Computed values

[GGA-PBEsol] Al2Lu with an amorphous structure, formed by rapid cooling of the melt (remark: a learned potential made the glass): Lu-to-closest-Lu separation (typ.) = 3.35 angstrom, typical interatomic distance from lutetium to the closest aluminum = 2.89 angstrom, Al-to-closest-Al separation (typ.) = 2.64 angstrom